Calculated properties

MACE-MPA-0 (machine-learned potential) gives YBr<sub>3</sub> (yttrium(III) bromide) in P6<sub>3</sub>/m (remark: doubtful: it relaxed to a cell whose proportions differ from the given one's by over 8%) an elastic constant C<sub>11</sub> of -8.10 GPa, an elastic constant C<sub>12</sub> of 17.15 GPa, an elastic constant C<sub>13</sub> of 10.50 GPa, an elastic constant C<sub>33</sub> of 71.01 GPa and an elastic constant C<sub>44</sub> of 13.69 GPa.
MACE-MPA-0 (machine-learned potential) predicts that MnFe<sub>3</sub>Ga<sub>4</sub> in P4/mmm has an elastic constant C<sub>11</sub> of 98.40 GPa, an elastic constant C<sub>12</sub> of 111.8 GPa, an elastic constant C<sub>13</sub> of 105.2 GPa, an elastic constant C<sub>33</sub> of 158.2 GPa and an elastic constant C<sub>44</sub> of 82.08 GPa.
MACE-MPA-0 (machine-learned potential) predicts that Y<sub>2</sub>BiS<sub>2</sub> in I4/mmm (remark: doubtful: the cell is unstable against strain in DFT) has an elastic constant C<sub>11</sub> of 42.21 GPa, an elastic constant C<sub>12</sub> of 47.73 GPa, an elastic constant C<sub>13</sub> of 26.08 GPa, an elastic constant C<sub>33</sub> of 61.15 GPa and an elastic constant C<sub>44</sub> of -25.54 GPa.
SevenNet-0 (machine-learned potential) gives Mg<sub>2</sub>Nb<sub>2</sub>Sc in I4/mmm an elastic constant C<sub>11</sub> of 100.6 GPa, an elastic constant C<sub>12</sub> of 62.77 GPa, an elastic constant C<sub>13</sub> of 58.35 GPa, an elastic constant C<sub>33</sub> of 108.6 GPa and an elastic constant C<sub>44</sub> of 25.36 GPa.